DFT results

Compound, System, Theory, Remark, Result
"aminated monoclinic HfO2(001), with 3.8 bridging NH2 and 3.8 bridging OH per nm²", "reaction [C6H6N]* + MoO2Cl2 → Cl* + [C6H6N]MoO2Cl at a full inhibitor layer of aniline (bound by aniline + NH2* → C6H6N* + NH3; 3.8 per nm²), 1.06 nm² cell", rev-vdW-DF2//r2SCAN+rVV10, not checked against measurements; an unconfirmed saddle; the slab has a lower form, transition-state energy (relative to the separated reactants) 0.74 eV; activation barrier (from the adsorbed state) 1.15 eV
bare (111) face of copper, "reaction Ru(dmpd)2 → Ru(dmpd)* + dmpd* (Ru(dmpd)2 = bis(2,4-dimethylpentadienyl)ruthenium) at a full inhibitor layer of aniline (bound by aniline → C6H6N* + ½ H2; 5.4 per nm²), supercell area 1.48 nm², p_gas = 10 Pa", transition-state theory on r2SCAN+rVV10, "not checked against measurements; a surface atom is drawn up, over an unknown barrier; from a constrained structure, not a true saddle; with estimated vibrations", Arrhenius activation energy of the reaction from the adsorbed state (250 °C) 3.41 eV; log10 of the prefactor of the reaction from the adsorbed state in s⁻¹ (250 °C) 14.4; log10 of the rate constant of the reaction from the adsorbed state in s⁻¹ (250 °C) -18.5; log10 of the reaction probability per collision (250 °C) -33.6
bare Ru(0001), "bis(acetylacetonato)dicarbonylruthenium adsorbed on a full inhibitor layer of butanethiol (bound by BuSH → C4H9S* + ½ H2; 5.7 per nm²), 1.57 nm² cell, gas at 10 Pa", transition-state theory on rev-vdW-DF2//r2SCAN+rVV10, not checked against measurements; with estimated vibrations, "log10 of the equilibrium fractional coverage by the intact molecule, ignoring reactions (250 °C) -10.8"
clean TiN(100), "reaction [C3H4F3S]* + MoCl5 → Cl* + [C3H4F3S]MoCl4 at a full inhibitor layer of CF3C2H4SH (bound by CF3C2H4SH → C3H4SF3* + ½ H2; 5.6 per nm²), less one molecule per cell,, supercell area 1.78 nm², p_gas = 10 Pa", transition-state theory on r2SCAN+rVV10, "not checked against measurements; from a constrained structure, not a true saddle; its electronic state is in doubt; the top may be a constrained point on the way into the layer; with estimated vibrations", Arrhenius activation energy of the reaction from the adsorbed state (400 °C) 1.06 eV; log10 of the prefactor of the reaction from the adsorbed state in s⁻¹ (400 °C) 11.2; log10 of the rate constant of the reaction from the adsorbed state in s⁻¹ (400 °C) 3.2
bare W(110), "trichloro(cyclopentadienyl)hafnium adsorbed on a full inhibitor layer of butanethiol (bound by BuSH → C4H9S* + ½ H2; 6.1 per nm²), less one molecule per cell,, 1.48 nm² cell, gas at 10 Pa", transition-state theory on rev-vdW-DF2//r2SCAN+rVV10, not checked against measurements; the reference layer relaxed to a lower form; with estimated vibrations, "log10 of the equilibrium fractional coverage by the intact molecule, ignoring reactions (250 °C) -10.6"
"methylated a-SiO2 slab modeling SiOCH, bearing 2.8 Si-CH3 groups and 1.4 OH groups per nm²", "reaction O-H* + Ru(EtCp)(dmpd) → O-Ru(EtCp)* + Hdmpd (Ru(EtCp)(dmpd) = (2,4-dimethylpentadienyl)(ethylcyclopentadienyl)ruthenium) at a full inhibitor layer of butylphosphonic acid (bound by BuPO3H2 + OH* → PC4H10O3* + H2O; 0.7 per nm²), supercell area 1.45 nm², p_gas = 10 Pa", transition-state theory on HSE06-D3(BJ)//r2SCAN+rVV10, "not checked against measurements; from a constrained structure, not a true saddle; one patch of a glass that a learned potential made; the slab may have a lower form; the top may be a constrained point on the way into the layer; with estimated vibrations", log10 of the rate constant of the reaction from the adsorbed state in s⁻¹ (250 °C) -7.5